Computed values

crystal  system  theory  remark  ¹⁴N isotropic hyperfine coupling constant [MHz]  axial part b of the ¹⁴N hyperfine interaction (A∥ = a<sub>iso</sub> + 2b) [MHz]  ¹⁴N NQCC [MHz]  Voronoi atomic spin population ρ [electrons]
β-Si<sub>3</sub>N<sub>4</sub>  P substituting for Si next to H at an interstitial site (P<sub>Si</sub>–H<sub>i</sub>), charge -1, spin 1/2, about C1 symmetry, nucleus: N with 2 Si at 1.65 to 1.66 Å, 2.51 Å from the atom with the most spin  PBEsol on HSE06 geometries  this charge is never the stable one  25.5  4.22  -1.18  0.098